PtCu2Au7AlO2 (R3m, rhombohedral) was studied in r²SCAN+rVV10, where its volume per atom equals 14.4 Å3/atom. Within r2SCAN meta-GGA, V6IrGa (Pm-3) is found to have a volume per atom of 13.4 Å3/atom. MgIrSn4 (I4/mcm, tetragonal) was studied in r2SCAN meta-GGA, where its volumetric mass density equals 8.56 g/cm^3, its cohesive energy equals 3.79 eV/atom and its Fermi-level density of states equals 0.454 per eV per atom. Within r2SCAN meta-GGA, Ti17O24S10 (C2, monoclinic) is found to have a magnetic moment per atom of 0.00 μ_B/atom. Sb2O3 (antimony(III) oxide) (Pccn, orthorhombic) was studied in r²SCAN+rVV10, where its volumetric mass density equals 5.94 g/cm^3 and its cohesive energy equals 4.28 eV/atom. When Sb2O3 (Pccn) is measured, the density is 5.8 g/cm³ (valentinite). When Sb2O3 (phase not stated) is measured, the cohesive energy is 4.0547 eV per atom (0 K). Within r2SCAN meta-GGA, Sm2B3C2 (Cmmm) is found to have a volume per atom of 12.9 Å3/atom. K2Ti6O13 (C2/m) was studied in r²SCAN, on the structure from HSE06, of the electrons alone, at long wavelengths, where its refractive index from the r2SCAN meta-GGA equals 1.911 and its r2SCAN birefringence equals 0.456. Within rev-vdW-DF2, BaNb2O6 (barium metaniobate) (P-31m, trigonal) is found to have a formation energy from the elements of -3.02 eV/atom. Within r2SCAN meta-GGA, CaMgBi2 (P4/nmm, tetragonal) is found to have a volumetric mass density of 6.68 g/cm^3, an energy relative to competing phases of 38 meV/atom, a cohesive energy of 2.73 eV/atom and a Fermi-level density of states of 0.23 per eV per atom. Li2CuTaO4 (C2/m) was studied in HSE06 hybrid DFT, where its calculated direct band gap equals 3.21 eV. Within isotropic Eliashberg theory in PBEsol, B2 YbTl is found to have a superconducting T_c within the isotropic approximation to Eliashberg theory of 0.0 K. Ir3ZnAl2 (P4/mmm) was studied in r2SCAN meta-GGA, where its volumetric mass density equals 14.37 g/cm^3, its energy relative to competing phases equals -3 meV/atom, its cohesive energy equals 5.82 eV/atom and its Fermi-level density of states equals 0.17 per eV per atom.